Simulation summary

compound & space group & case & functional & result \\
\hline
ZrNiP & P$\bar{6}$m2 & - & r2SCAN+rVV10 & mass per unit volume 6.85 g/cm3; cohesive energy 6.08 eV/atom; density of states at the Fermi level 0.592 per eV per atom \\
YMg$_3$N$_3$ & R$\bar{3}$m & - & r2SCAN & mass per unit volume 3.68 g/cm3; E$_{hull}$ (compound itself excluded from the hull) 48 meV atom⁻¹; cohesive energy 4.54 eV/atom \\
Ni3VO5 & R-3m & - & r2SCAN+U & mass per unit volume 5.67 g/cm3; E$_{hull}$ (compound itself excluded from the hull) 24 meV atom⁻¹ \\
AlTiTaO$_6$ & P4$_2$nm & - & r2SCAN & mass per unit volume 6.30 g/cm3; E$_{hull}$ (compound itself excluded from the hull) 25 meV atom⁻¹; cohesive energy 6.90 eV/atom \\
Ti$_4$CO$_2$ & Pmmm & spin-unpolarized & r2SCAN+rVV10 & mass per unit volume 5.16 g/cm3; cohesive energy 6.68 eV/atom; density of states at the Fermi level 0.451 per eV per atom \\
BaSrTiF$_6$ & P2$_1$ & - & r2SCAN+U & mass per unit volume 4.39 g/cm3; E$_{hull}$ (compound itself excluded from the hull) 45 meV atom⁻¹ \\
In2TaO5 & P-1 & - & r2SCAN & mass per unit volume 7.58 g/cm3; E$_{hull}$ (compound itself excluded from the hull) 41 meV atom⁻¹; cohesive energy 5.69 eV/atom \\
Ta$_5$Mo$_2$C$_5$ & I4/mmm & - & r2SCAN & mass per unit volume 13.36 g/cm3; cohesive energy 8.02 eV/atom; density of states at the Fermi level 0.51 per eV per atom \\
Hf$_4$CoC$_2$ & Cmcm & - & r2SCAN & mass per unit volume 12.59 g/cm3; E$_{hull}$ (compound itself excluded from the hull) 79 meV atom⁻¹; cohesive energy 7.19 eV/atom; density of states at the Fermi level 0.35 per eV per atom \\
La$_2$Pd$_2$S$_5$ & P2$_1$/m & - & r2SCAN+rVV10 & mass per unit volume 5.47 g/cm3; E$_{hull}$ (compound itself excluded from the hull) 157 meV atom⁻¹; cohesive energy 5.10 eV/atom; density of states at the Fermi level 0.37 per eV per atom \\
RuIrO$_3$ & P$\bar{1}$ & - & r2SCAN & mass per unit volume 10.34 g/cm3; E$_{hull}$ (compound itself excluded from the hull) 117 meV atom⁻¹; cohesive energy 5.28 eV/atom; density of states at the Fermi level 0.48 per eV per atom \\
TiW$_4$Si$_3$ & I4/mcm & - & r2SCAN & mass per unit volume 12.64 g/cm3; E$_{hull}$ (compound itself excluded from the hull) 17 meV atom⁻¹; cohesive energy 6.64 eV/atom; density of states at the Fermi level 0.39 per eV per atom \\